Calculated properties

- CrLiO$_{4}$Rb (P31c), neutral Rb monovacancy, 42 atoms/cell: GGA-PBEsol theoretical widest gap near the Fermi level 2.932 eV, theoretical gap between filled and empty levels 0.000 eV
- Nb$_{2}$PtS$_{6}$ (C2/m), nanosheet, 1 monolayer: rev-vdW-DF2 density of states within about 0.2 eV of the Fermi level 0.160 states/eV per atom
- AgLi$_{5}$O$_{4}$ (C2/m): HSE onset of strong absorption (10 per μm) 3.539 eV, reflectance at 589 nm 11.68 %, refractive index at 589 nm 2.038, extinction coefficient at 589 nm 0.000, refractive index at 193 nm 1.329, extinction coefficient at 193 nm 0.536
- Sn4Ge2STe5 (P3m1), neutral Sn vacancy (site 2 of 4), 36-atom cell: r²SCAN mean outward shift of the defect site's first shell of neighbours 0.003 Å, largest shift of a host atom 0.165 Å
- Al$_{6}$In$_{2}$Sb$_{7}$Sn (Imm2), long dopant–dopant distance: HSE theoretical gap between filled and empty levels 0.000 eV
- Br$_{4}$F$_{2}$OsRb$_{2}$ (C2/m), substitutional Ta impurity at the Os site, 1 out of 4: HSE theoretical widest gap near the Fermi level 1.083 eV, theoretical gap between filled and empty levels 1.080 eV, net spin moment of the cell 7 μB, largest spin moment on one atom 1.194 μB
- MnO$_{2}$S$_{2}$Sr$_{2}$Zn (Cm): AK13 largest spin moment on one atom 4.384 μB
- Al$_{8}$AsCd$_{2}$P$_{5}$Sb$_{2}$Se$_{2}$ (Pm): EV93 theoretical band gap 1.1 eV
- LaRhP (I41md), (110) surface, 7.2 Å film: r²SCAN density of states within about 0.2 eV of the Fermi level 0.451 states/eV per atom
- C$_{6}$NbSi$_{3}$Ta$_{2}$ (P3m1), substitutional N impurity at the C site (site 6 of 6), 1 out of 24: GGA-PBEsol density of states within about 0.4 eV of the Fermi level 0.177 states/eV per atom
- AlCoNiRh (I-4m2), neutral Ni monovacancy, 32 atoms/cell: GGA-PBEsol (remark: doubtful) net spin moment of the cell 15.89 μB
- Br$_{4}$Cl$_{2}$SeTl$_{2}$ (I4/m), (101) surface, thickness t = 17.4 Å: HSE theoretical smallest direct gap 2.674 eV
- Ba$_{4}$InMg (P4/mmm): vdW-DF2 density of states within about 0.4 eV of the Fermi level 1.095 states/eV per atom
- lithium hexatitanate (Li$_{2}$Ti$_{6}$O$_{13}$) (C2/m), substitutional N impurity at the O site (site 2 of 7), N doping level: 3.85%: HSE theoretical gap between filled and empty levels 2.118 eV, net spin moment of the cell 1 μB, largest spin moment on one atom 0.579 μB
- Ru2Cl5I (Amm2), Mn substituting for Ru, 1 in 8: r2SCAN+rVV10 (remark: doubtful) net spin moment of the cell 1.51 μB
- MgPd2 (Pnma), (100) surface, 10.9 Å film: HSE theoretical band gap 0.0 eV
- Br$_{4}$InK$_{3}$ (I4/mmm), neutral In monovacancy, 32 atoms/cell: r²SCAN net spin moment of the cell 1 μB, largest spin moment on one atom 0.389 μB
- Bi$_{4}$Rh (P4/nbm), (110) surface, thickness t = 6.6 Å: r²SCAN surface energy 0.4 J/m²
- CrGa$_{2}$Mn$_{3}$ (Amm2): GGA-PBEsol theoretical band gap 0.0 eV
- Al$_{2}$C$_{2}$Nb$_{3}$Zr (P3m1), substitutional P impurity at the C site (next to 3 Nb and 3 Zr), 1 out of 8: r2SCAN+D3(BJ) substitution energy 1.3 eV
- ordered Zn$_{0.75}$Cd$_{0.25}$Se$_{2}$ (R-3): GGA-PBEsol volume 21 Å³ per atom
- BaAg4Sb2 (P42/mnm), (100) surface, 8.5 Å film: WC surface energy 0.7 J/m²
- stannite copper cadmium tin sulphide (I-42m): r2SCAN0 theoretical gap between filled and empty levels 1.913 eV
- A15 Nb3Sn (Pm-3n), In substituting for Sn, 1 in 8: GGA-PBEsol substitution energy 0.9 eV
- Ti6C3O2 (C2/m), (110) surface, 13.0 Å film: r²SCAN theoretical band gap 0.0 eV
- CrHf$_{2}$Mo$_{3}$ (R-3m), neutral Cr antisite on the Mo site, 24 atoms per supercell, pure elements as reference: GGA-PBEsol formation energy 0.2 eV
- hP16-WB3 (P63/mmc), O substituting for B, 1 in 36: GGA-PBEsol density of states within about 0.4 eV of the Fermi level 0.138 states/eV per atom
- Ge$_{3}$NbSiTi (C2), neutral Si antisite on the Nb site, 36 atoms/cell: GGA-PBEsol density of states within about 0.4 eV of the Fermi level 0.378 states/eV per atom
- NaZnAsO4 (I-4), (100) surface, 5.1 Å film: HSE theoretical smallest direct gap 5.004 eV
- C2A (Ca$_{2}$Al$_{2}$O$_{5}$) (Ima2), substitutional Cd impurity at the Al site (4-fold site), 1 out of 8: PET-OMat-S (machine-learned potential) substitution energy 6.4 eV
- CaRu2As2 (I4/mmm), (100) surface, 4.2 Å film: MGGAC density of states within about 0.2 eV of the Fermi level 0.963 states/eV per atom
- Hf$_{2}$NiSi$_{2}$ (P4/mbm): MACE-MPA-0 (machine-learned potential) bulk modulus 150 GPa